DFT results

| formula | case | functional | remark | result |
|---|---|---|---|---|
| V_O defect in amorphous In-Ga-Zn oxide, In/Ga/Zn = 3/1/2 | realization no. 6 of the 168-atom cell | HSE06 + transition-state theory with r²SCAN prefactors | a learned potential made the glass; not checked against measurements; corrected for the glass's own relaxation; a lower path may be missing | log₁₀(D₀ / cm² s⁻¹) for charge state +2, 100–400 °C -0.5 |
| a-In-Ga-Zn-O (In:Ga:Zn = 4:2:3) containing an H_i defect | realization no. 5 of the 168-atom cell | HSE06 + transition-state theory with r²SCAN prefactors | a learned potential made the glass; the activation energy is too high, to judge by measurements | log₁₀(D₀ / cm² s⁻¹) for charge state +1, 100–400 °C -0.5 |
| hydrogen interstitial defect in a-In-Zn-O, In/Zn = 1/3 | realization no. 2 of the 153-atom cell | DD-PBE0 + transition-state theory with r²SCAN prefactors | a learned potential made the glass; the activation energy is too high, to judge by measurements | log₁₀(D₀ / cm² s⁻¹) for charge state +1, 100–400 °C -0.4 |
| V_O in low-density a-InGaZnO4 (5.53 g/cm³) | realization no. 3 of the 168-atom cell | r²SCAN + transition-state theory | a learned potential made the glass; not checked against measurements; corrected for the glass's own relaxation | log₁₀(D₀ / cm² s⁻¹) for charge state +2, 100–400 °C -1.7 |